DFT results

Calculations on one impact of a neutral 50 eV Ar atom on Si0.5Ge0.5(100)-(2×1), with one Cl on each dimer atom (incident along the normal, aimed at a point 0.1 Å from the highest Si atom, on a line that passes 0.64 Å from Cl 1.9 Å above the top and 0.10 Å from Si at the top, slab at 0 K, at the moment of the greatest force on the projectile) with r2SCAN molecular dynamics (remark: one trajectory, not a mean) yield a force on the projectile of 54.5 eV/Å, a distance from the projectile to the nearest Cl atom of 1.44 Å and a kinetic energy of the projectile of 23.32 eV.
With r2SCAN molecular dynamics, we obtain for one impact of a neutral 25 eV Ar atom on fluorinated monoclinic HfO2 ((-111) face) with 18.3 F per nm², after substitution of 2 F for O at 4.6 per nm² (θi = 0°, aimed at a spot 0.1 Å from the highest-lying Hf atom, trajectory line 1.35 Å from F lying 1.2 Å above the top and 1.67 Å from F lying 1.0 Å above the top, T = 0 K, evaluated at the force maximum on the projectile) (remark: one trajectory, not a mean) a force on the projectile of 51.8 eV/Å, a distance from the projectile to the nearest Hf atom of 1.67 Å and a depth of the projectile (below the host's highest atom, negative above it) of -1.62 Å.
Calculations on one impact of a neutral 35 eV Ar atom on bare MgO(100) slab (incident along the normal, aimed at a point 0.1 Å from the middle of the widest gap between the top atoms, on a line that passes 1.40 Å from O at the top and 1.45 Å from Mg at the top, slab at 0 K, at the moment of the greatest force on the projectile) with r2SCAN molecular dynamics (remark: one trajectory, not a mean) yield a force on the projectile of 26.7 eV/Å, a distance from the projectile to the nearest Mg atom of 1.75 Å and a depth of the projectile (below the host's highest atom, negative above it) of -0.80 Å.
With r2SCAN molecular dynamics, we obtain for one impact of a neutral 35 eV Ar atom on GaN(0001) with 75% of a monolayer of Cl, counted per top Ga atom (polar angle 0°, aim offset 0.1 Å from the middle of the largest open gap between the top atoms, incoming line 0.89 Å from Ga (0.1 Å below top) and 0.96 Å from N (0.7 Å below top), 0 K substrate, at the moment the projectile feels the largest force) (remark: one trajectory, not a mean) a force on the projectile of 45.4 eV/Å, a distance from the projectile to the nearest Ga atom of 1.54 Å, a depth of the projectile (below the host's highest atom, negative above it) of -0.91 Å and a kinetic energy of the projectile of 14.05 eV.
Calculations on one impact of a neutral 25 eV Ar atom on a-SiO2 with F (reconstructed) (impinging along the normal, aimed 0.1 Å from the highest Si, with the line 0.89 Å from an F atom 0.8 Å over the top and 0.10 Å from an Si atom 0.4 Å under the top, surface at 0 K, at maximum projectile force) with r2SCAN molecular dynamics (remark: one trajectory, not a mean; a learned potential made the glass) yield a force on the projectile of 22.7 eV/Å, a distance from the projectile to the nearest F atom of 1.67 Å, a depth of the projectile (below the host's highest atom, negative above it) of -1.91 Å and a kinetic energy of the projectile of 13.92 eV.
With r2SCAN molecular dynamics, we obtain for one impact of a neutral 25 eV Kr atom on isolated h-BN monolayer (incident along the normal, aimed at a point 0.1 Å from the highest B atom, on a line that passes 0.10 Å from B at the top and 1.38 Å from N at the top, slab at 0 K, at the moment of the greatest force on the projectile) (remark: one trajectory, not a mean) a force on the projectile of 23.2 eV/Å, a distance from the projectile to the nearest B atom of 1.63 Å, a depth of the projectile (below the host's highest atom, negative above it) of -1.37 Å and a kinetic energy of the projectile of 11.48 eV.
With r2SCAN molecular dynamics, we obtain for one impact of a neutral 50 eV Ar atom on β-Si3N4(0001) with 6.0 NH2 and 6.0 NH per nm², after adding 2.7 HCl per nm² (incident along the normal, on a line that passes 1.67 Å from Cl 1.9 Å above the top and 1.51 Å from H 0.5 Å above the top, slab at 0 K, at the moment of the greatest force on the projectile) (remark: one trajectory, not a mean) a force on the projectile of 21.0 eV/Å, a distance from the projectile to the nearest H atom of 1.75 Å, a depth of the projectile (below the host's highest atom, negative above it) of 0.68 Å and a kinetic energy of the projectile of 28.56 eV.
Calculations on one impact of a neutral 25 eV Ar atom on Si(100)-(2×1):Cl (one Cl per dimer atom) after exchange of 6.8 Cl per nm² for F (impinging along the normal, aimed 0.1 Å from the highest Si, with the line 0.59 Å from an F atom 1.5 Å over the top and 0.10 Å from an Si atom in the top level, surface at 0 K, at maximum projectile force) with r2SCAN molecular dynamics (remark: one trajectory, not a mean) yield a force on the projectile of 26.5 eV/Å, a distance from the projectile to the nearest F atom of 1.58 Å, a depth of the projectile (below the host's highest atom, negative above it) of -2.70 Å and a kinetic energy of the projectile of 12.52 eV.